crystal & system & method & remark & adsorption energy before reaction (negative if bound) [eV] & reaction energy (from the separated reactants to the separated products) [eV] & reaction energy (from the separated reactants to the separated products, at the best site found) [eV] & reaction energy (from the separated reactants to the adsorbed products, before desorption) [eV] & desorption energy of the gaseous product [eV] \\
\hline
α-cristobalite SiO2(101) with 4.9 ≡Si-OH per nm² (one OH per surface Si bearing it) & etch step (*O)3Si(OH) + HI(g) → (*O)3SiI + H2O(g) (HI replacing OH), lateral cell area of 1.63 nm² & rev-vdW-DF2//r2SCAN+rVV10 & not checked against measurements & -0.27 & 0.44 & 0.37 & -0.07 & 0.51 \\